formula	case	functional	remark	result
bare Ge(100) with asymmetric dimers in a p(2×2) arrangement	reaction AlMe2(OiPr) → AlMe(OiPr)* + Me* (dissociative adsorption), 1.28 nm² cell	rev-vdW-DF2//r2SCAN+rVV10	not checked against measurements	binding energy before reaction (negative if bound) -1.65 eV; reaction energy with the separated reactants as the zero of energy, to the product -1.62 eV; energy of the product at the best site found, relative to the separated reactants -1.88 eV
amorphous oxide with a metal composition of In:Ga:Zn = 1:3:6	Zn atom (bonded to 4 O; 2.70 Å from the defect) at interstitial H (charge -1; as a hydroxyl; nearest metals Zn at 2.3 Å, Zn at 2.3 Å, Zn at 2.6 Å, Zn at 2.7 Å and In at 2.8 Å)	r²SCAN	not checked against measurements; a learned potential made the glass; metals trap two of the electrons, and in HSE06 such forms are almost never as stable as charge +1; without the cell's charged background, about 0.2 eV higher per unit of positive charge; with the core hole its sign may differ	initial-state Zn 1s core-level binding energy shift relative to the Zn average in the defect-free film 0.24 eV; ΔE_B(Zn 1s, initial state) with respect to the same site in the defect-free cell 0.02 eV
amorphous oxide with a metal composition of In:Ga:Zn = 1:1:4	In atom (with a share of the trapped electrons; neighbours O at 2.07, 2.12, 2.30 and 2.40 Å; nearest metal In at 2.75 Å; 2.91 Å from the defect) at interstitial H (charge -1; as a hydroxyl; nearest metals Zn at 2.5 Å, In at 2.6 Å, Zn at 2.9 Å, In at 2.9 Å and Zn at 3.4 Å)	r²SCAN	a learned potential made the glass; metals trap two of the electrons, and in HSE06 such forms are almost never as stable as charge +1; includes a lasting rearrangement of the glass	number of s electrons gained within the atom's sphere on introducing the defect 0.10
CH4_ad on the NiSi(111) facet terminated by both Ni and Si and already bearing CH3 at a surface density of 5.2 nm⁻²	1.16 nm² cell	rev-vdW-DF2	-	d(C–H) in the adsorbate 1.10 Å
α-cristobalite SiO2(101) surface with 4.9 single silanol groups/nm²	reaction In-O-H* + SiH3(NiPr2) → In-O-SiH3* + HNiPr2 (next cycle's ligand exchange; following O-H* + InMe3 → O-InMe2* + CH4 and then O-InMe2* + H2O → O-InMe(OH)* + CH4 and then O-InMe(OH)* + H2O → O-In(OH)2* + CH4; the grafted In is bonded to one O and one OH of the surface), 1.63 nm² cell	r2SCAN+rVV10	this method missed its lab check on barriers; a barrierless path may exist; a lower path may exist; the starting surface has a lower form	activation energy from the adsorbed state 0.05 eV; E_TS relative to the separated reactants -0.55 eV
EtCp adsorbed on Al/Ru-terminated RuAl(110)	-	rev-vdW-DF2	-	q_Bader(ads) -0.74 e; Δφ on adsorption at 1.01 nm² per adsorbate -0.93 eV; highest harmonic wavenumber of the adsorbate 3072 cm⁻¹
amorphous oxide with a metal composition of In:Ga:Zn = 4:1:1	O atom (neighbours Ga at 1.83 Å (which has 4 O), Ga at 2.07 Å (5 O), In at 2.26 Å (6 O), In at 2.45 Å (6 O)), defect-free, quenched sample 6, 1 eV broadening, energy scale calibrated to ZnO's measured peak	r2SCAN with half a core hole	such values missed their lab check; a learned potential made the glass	O K-edge onset energy (σ = 0.25 Mb) 532.24 eV; absorption-weighted mean photon energy ⟨E⟩ at the O K edge from 528 to 548 eV 538.67 eV; position of the 1st of 3 absorption peaks at the O K edge 535.2 eV; hν at the 2nd of 3 O K-edge absorption maxima 538.9 eV; photon energy at the 3rd of 3 O K-edge absorption maxima 541.3 eV
cubic Y2O3	defect pair of nitrogen replacing oxygen and calcium replacing yttrium, in its lowest form at each charge	HSE06	the supercell may bias an open shell's anisotropy; not checked against measurements	ΔE_f (q = +2, E_F = E_VBM) at a hydrostatic volume change ΔV/V_0 = -1.5% 122 meV; ΔE_f (q = +2, E_F = E_VBM) at a hydrostatic volume change ΔV/V_0 = +1.5% -129 meV; change in defect formation energy at -2% biaxial strain in the (001) plane, most favorable orientation, charge state +2, Fermi level at the VBM 52 meV; change in defect formation energy at +2% biaxial strain in the (001) plane, most favorable orientation, charge state +2, Fermi level at the VBM -174 meV; E_form(ε = -1%) − E_form(ε = 0), uniaxial σ ∥ [110], q = +2, E_F = E_V, lowest-energy orientation -23 meV; E_form(ε = +1%) − E_form(ε = 0), uniaxial σ ∥ [110], q = +2, E_F = E_V, lowest-energy orientation -40 meV